Simulation summary

DFT-PBEsol run on Cd3Hg2Te5 in Cm, neutral Cd self-interstitial (Cd_{i}), 30-atom supercell, referenced to the pure elements finished: defect formation enthalpy ΔHf = 0.7 eV
MACE-MPA-0 (machine-learned potential) run on Mn2Au3 in Fmmm, neutral Mn-on-Au antisite (14-fold site), 30-atom cell, Mn-rich finished: defect formation enthalpy ΔHf = 0.9 eV
DFT-r2SCAN run on K3PdH5 in P4/mbm, neutral vacancy on the H sublattice (VH) (1-fold site), 36-atom supercell, referenced to the pure elements finished: defect formation enthalpy ΔHf = 1.2 eV
DFT-HSE06 run on Ti5Pt4NiGe5 in Cm, neutral O in an interstitial position (O_{i}), 45-atom supercell, referenced to the pure elements (remark: doubtful: it includes the strain energy of another functional's geometry) finished: defect formation enthalpy ΔHf = -0.3 eV
MACE-MPA-0 (machine-learned potential) run on In3Ga5P5As3 in Pmm2, neutral vacancy on the In sublattice (VIn) (next to 2 As and 2 P), 32-atom supercell, referenced to the pure elements finished: defect formation enthalpy ΔHf = 1.9 eV
PET-MAD-S 1.6 (machine-learned potential) run on Zr4N in Pm-3m, neutral vacancy on the Zr sublattice (VZr) (12-fold site), N-rich limit, 40-atom supercell finished: defect formation enthalpy ΔHf = 0.8 eV
r²SCAN+D3(BJ) run on AgCu2 in Cm, neutral vacancy on the Ag sublattice (VAg) (site 1 of 3), Cu-rich limit, 36-atom supercell finished: defect formation enthalpy ΔHf = 1.3 eV
DFT-PBEsol run on Ti4AuC2Sb in P-6m2, neutral Au-on-Sb antisite defect (AuSb), 32-atom supercell, referenced to the pure elements finished: defect formation enthalpy ΔHf = -0.6 eV
r²SCAN-L run on Au5In3 in Cmcm, neutral vacancy on the In sublattice (VIn) (9-fold site), Au-rich limit, 32-atom supercell (remark: doubtful: it includes the strain energy of another functional's geometry) finished: defect formation enthalpy ΔHf = 0.6 eV
DFT-HSE06 run on Ca2GeP2 in Cmc2_1, neutral P-on-Ge antisite defect (PGe), 30-atom supercell, referenced to the pure elements (remark: doubtful: it includes the strain energy of another functional's geometry) finished: defect formation enthalpy ΔHf = 0.7 eV
DFT-r2SCAN run on Mg3IrZn8 in P3m1, neutral Zn-on-Mg antisite defect (ZnMg) (next to 1 Ir, 3 Mg and 12 Zn), 36-atom supercell, referenced to the pure elements finished: defect formation enthalpy ΔHf = 0.8 eV
DFT-PBEsol run on ScPd5Te in P4/mmm, neutral C interstitial, 28-atom cell, from the pure elements finished: defect formation enthalpy ΔHf = 2.9 eV
DFT-r2SCAN run on Mg3ZnSn2O8 in Imm2, neutral vacancy on the O sublattice (VO) (next to 1 Mg, 2 Sn and 1 Zn), 28-atom supercell, referenced to the pure elements finished: defect formation enthalpy ΔHf = 4.8 eV
DFT-r2SCAN run on TaCo2Cu in P4/mmm, neutral Ta-on-Co antisite defect (TaCo), 32-atom supercell, referenced to the pure elements finished: defect formation enthalpy ΔHf = 1.8 eV
SOGGA run on Cd3Hg4ZnS8 in Pm, neutral S vacancy (site 4 of 8), 32-atom cell, from the pure elements (remark: doubtful: it includes the strain energy of another functional's geometry) finished: defect formation enthalpy ΔHf = 1.8 eV
DFT-r2SCAN run on La6RhSn2 in P31m, neutral Rh self-interstitial (Rh_{i}), 27-atom supercell, referenced to the pure elements finished: defect formation enthalpy ΔHf = -1.8 eV
r²SCAN+SOC run on Mg2Rh3Si in Cmmm, neutral vacancy on the Mg sublattice (VMg) (next to 6 Mg and 8 Rh), 36-atom supercell, referenced to the pure elements (remark: doubtful: it includes the strain energy of another functional's geometry) finished: defect formation enthalpy ΔHf = 3.4 eV
SevenNet-l3i5 (machine-learned potential) run on ZrGaAl in Pnma, neutral Al-on-Zr antisite defect (AlZr), 24-atom supercell, referenced to the pure elements finished: defect formation enthalpy ΔHf = 1.9 eV
DFT-r2SCAN run on Sr2Au4Ge3As in P-4m2, neutral vacancy on the Au sublattice (VAu) (site 1 of 3), 30-atom supercell, referenced to the pure elements finished: defect formation enthalpy ΔHf = 0.9 eV
rVV10 run on orthorhombic ReW2NbSe8 in Imm2, orthorhombic, neutral rhenium antisite on the selenium site (site 1 of 4), pure-element reservoirs, 24-atom supercell (remark: doubtful) finished: defect formation enthalpy ΔHf = 5.5 eV
vdW-DF3-opt2 run on InGaAsSb in Pmm2, neutral As self-interstitial (As_{i}), 24-atom supercell, referenced to the pure elements (remark: doubtful: it includes the strain energy of another functional's geometry) finished: defect formation enthalpy ΔHf = 2.3 eV
mBEEF run on In5AlP5Sb in P3m1, neutral P-on-In antisite defect (PIn) (site 1 of 5), 48-atom supercell, referenced to the pure elements (remark: doubtful: it includes the strain energy of another functional's geometry) finished: defect formation enthalpy ΔHf = 2.7 eV
DFT-r2SCAN run on CaB2NbO6 in R-3, neutral vacancy on the Nb sublattice (VNb), 40-atom supercell, referenced to the pure elements finished: defect formation enthalpy ΔHf = 5.4 eV
r²SCAN+D4 run on Sr5Ag2In in Fmmm, neutral Sr vacancy (4-fold site), 32-atom cell, from the pure elements finished: defect formation enthalpy ΔHf = 0.8 eV